According to r²SCAN, La3ScGe3 (No. 9) (remark: the magnetic order is undecided) has a largest atomic moment of 0.17 μB, a magnetisation of 0.04 T and a size of the spin polarisation at Fermi level of 10 %.
According to r²SCAN, Li7Nb2O8 (No. 2) has a largest atomic moment of 0.17 μB, a magnetisation of 0.00 T and a lead of parallel spins over the best other order of -7.2 meV per magnetic atom.